Computed values

Task: estimate the r2SCAN+U result for GaO<sub>3</sub>V (space group P6<sub>3</sub>/mmc).
Answer: calculated band gap 1.3 eV

Task: estimate the HSE06 result for NaNdO<sub>12</sub>Sr<sub>2</sub>Ti<sub>4</sub> (space group P-42m) (remark: 4f levels left out).
Answer: calculated band gap 3.5 eV